crystal, space group, theory, result
InBi, F-43m, r²SCAN+rVV10, shear modulus 16 GPa; Young's modulus 43 GPa
La17ScZn18Si18, P-6m2, DFT (r2SCAN), volume 22.3 Å³/atom
VSbO5, P21/c, r²SCAN+rVV10, shear modulus 80 GPa; Young's modulus 203 GPa
Rb3Bi2(PO4)3, C2/c, hybrid DFT (HSE06), theoretical least direct gap 4.74 eV; theoretical band gap with spin-orbit coupling 3.87 eV
ordered Mg0.5Hg0.5SnAs2, I-4, r²SCAN+rVV10, shear modulus 25 GPa; Young's modulus 64 GPa
La15Pt44B16(0 0 1) surface, P4, DFT (r2SCAN), surface energy 1.30 J/m2
HfTa2Ir2CuInSn2, Imm2, TASK, theoretical excess of the least direct gap over the band gap in TASK 0.22 eV
TiMoRe2, Fm-3m, DFT (r2SCAN), shear modulus 147 GPa; Young's modulus 377 GPa